First-principles data

cubic CaS (#216) by GW (G0W0 from r²SCAN) -> calculated band gap Eg 5.48 eV; vs observed: CaS (Fm-3m): band gap 4.4 eV (indirect)
tetragonal Sc2Cu2In (#127) by HSE -> calculated band gap Eg 0.00 eV
orthorhombic TbNiSi (#62) by r²SCAN (remark: 4f levels left out) -> calculated band gap Eg 0.00 eV
monoclinic BaW2O6(SeO3) (#4) by GW (G0W0 from HSE06) -> calculated band gap Eg 6.18 eV